Calculated properties

the gas-phase dissociation GeH3Br → GeH3 + Br
functional: ωB97M-V//ωB97X-D3(BJ)
remark: not checked against measurements
BDE(0 K): 3.42 eV

gas-phase dissociation SeMe(SH) → Se(SH) + CH3
functional: B2GP-PLYP-D3(BJ)//ωB97X-D3(BJ)
remark: not checked against measurements
BDE(0 K): 2.31 eV

the gas-phase dissociation Ti(SiH3)(OMe)3 → Ti(SiH3)(OMe)2 + OCH3
functional: ωB97M-V//ωB97X-D3(BJ)
remark: not checked against measurements
BDE(0 K): 4.19 eV

the gas-phase dissociation AlMe2(dmp) → AlMe2 + dmp, dmp: 3-dimethylaminopropyl
functional: B2GP-PLYP-D3(BJ)//ωB97X-D3(BJ)
remark: not checked against measurements
BDE(0 K): 4.35 eV